Q: What does PBEsol on HSE06 geometries give for a vacancy–Mg defect pair (VO–MgZr) in monoclinic zirconium(IV) oxide (charge +1, spin 1/2, on the O site with 3 Zr at a mean 2.09 Å, about C1 symmetry, nucleus: Zr with 7 O at 2.09 to 2.34 Å, 3.9 Å from the atom with the most spin) (remark: this charge is never the stable one; the isotropic part is numerically unsure by about 3 MHz; the isotropic part lacks core polarization)?
A: The isotropic ⁹¹Zr hyperfine coupling a is 2.01 MHz.